DFT results

r2SCAN meta-GGA run on Ce₅Si₃(112̄0) (P6₃/mcm, no. 193) finished: surface energy = 1.05 J/m²
r2SCAN meta-GGA run on orthorhombic perovskite sodium antimonate(100) finished: surface energy = 1.42 J/m²
r2SCAN meta-GGA run on Ta₄Os(0001) (R3̄m, no. 166) finished: surface energy = 2.96 J/m²
r2SCAN meta-GGA run on AgBi₄Cu₃W₈O₃₂(11̄0) (P1̄, no. 2) finished: surface energy = 0.54 J/m²
r2SCAN+rVV10 run on CaBiO3 (P21/c), (010) surface finished: surface energy = 0.96 J/m²
r2SCAN+rVV10 run on As₈Te₃(0001) (R3̄m, no. 166) finished: surface energy = 0.21 J/m²
r2SCAN meta-GGA run on VCr2C (Cmcm), (131) surface, no spin finished: surface energy = 3.22 J/m²
r2SCAN meta-GGA run on ScSi (Pnma), (211) surface finished: surface energy = 1.42 J/m²
r2SCAN meta-GGA run on FeCo(110) (Fd3̄m, no. 227) finished: surface energy = 2.55 J/m²
DFT (PBEsol) run on Hf3OsCu2 (P-3m1), (10-12) surface finished: surface energy = 2.04 J/m²
r2SCAN meta-GGA run on LiCu₇Ga₈O₁₆(201̄) (C2/m, no. 12) finished: surface energy = 0.84 J/m²
r2SCAN meta-GGA run on MnSiO3 (C2/c), (11-1) surface finished: surface energy = 1.16 J/m²